DFT results

Formula & Symmetry & Method & Bulk modulus [GPa] \\
\hline
rhombohedral Dy1 O2 Rb1 & R-3m, no. 166 & r2SCAN meta-GGA & 90 \\
triclinic Al2 Ge2 Mg1 O8 & P-1, no. 2 & r2SCAN+rVV10 & 95 \\
rhombohedral Ga2 Mg1 N2 & R-3m, no. 166 & r2SCAN meta-GGA & 150 \\
monoclinic Ag2 In2 S3 Te1 & C2, no. 5 & r2SCAN+rVV10 & 55 \\
trigonal Bi1 I1 Ni1 O6 & P312, no. 149 & r2SCAN+U & 139 \\
rhombohedral La3 Sr1 Te4 & R-3m, no. 166 & r2SCAN+rVV10 & 53 \\
cubic Nb1 Sn1 Ti2 & Fm-3m, no. 225 & DFT (PBEsol) & 146 \\
cubic Hf1 La1 Pd6 & Fm-3m, no. 225 & r2SCAN meta-GGA & 155 \\
DyAgHg & P63/mmc & r2SCAN meta-GGA & 76 \\
1T-titanium(IV) selenide & - & r2SCAN+D4 & 33 \\
tetragonal Cr1 In1 Ni6 & P4/mmm, no. 123 & r2SCAN meta-GGA & 182 \\
orthorhombic Ho1 O3 V1 & Pnma, no. 62 & r2SCAN+U & 206 \\
rhombohedral Li1 S2 Zr1 & R-3m, no. 166 & r2SCAN+rVV10 & 70 \\
cubic Nb5 W3 & Im-3m, no. 229 & r2SCAN meta-GGA & 222 \\
B2 RhGa & Pm-3m & r2SCAN meta-GGA & 211 \\
Mo3Al2GeSi3 & C2 & r2SCAN+rVV10 & 197 \\
orthorhombic Al5 Na1 O12 Ti2 & Pbam, no. 55 & r2SCAN meta-GGA & 174 \\
orthorhombic Co2 Fe1 Y2 & Cmce, no. 64 & r2SCAN meta-GGA & 88 \\
orthorhombic Si5 V6 & Ibam, no. 72 & r2SCAN meta-GGA & 179 \\
trigonal Ag2 Cr1 O2 & P-3m1, no. 164 & r2SCAN meta-GGA & 141 \\
ScPdAl & P-62m & r2SCAN meta-GGA & 116 \\
tetragonal Ge1 Pt3 Y1 & P4mm, no. 99 & r2SCAN meta-GGA & 132 \\
orthorhombic Ca3 O6 V1 & Cmc2$_1$, no. 36 & r2SCAN meta-GGA & 76 \\
monoclinic Cr2 O7 P1 & P2$_1$, no. 4 & r2SCAN+U & 51 \\